| crystal | symmetry | functional | remark | result |
|---|---|---|---|---|
| caesium hexafluorohafnate (Cs$_{2}$HfF$_{6}$) | P-3m1, trigonal | r2SCAN+D3(BJ)-ATM | without LO-TO splitting | top zone-centre optical mode 585 cm⁻¹ |
| ZrGe$_{5}$N$_{8}$ | R-3m, rhombohedral | MS1 | - | ΔH$_{f}$ -0.11 eV atom⁻¹ |
| ordered Mg$_{0.5}$Hg$_{0.25}$Zn$_{0.25}$Te$_{0.25}$S$_{0.75}$ | Cm, monoclinic | DFT-PBEsol | doubtful | ε$_{s}$ 10.7 |
| ordered Zr$_{2}$Ni$_{2}$Al$_{0.5}$Ga$_{0.5}$Sb | I-4, tetragonal | PET-OMat-S (machine-learned potential) | - | ΔH$_{f}$ -0.69 eV atom⁻¹ |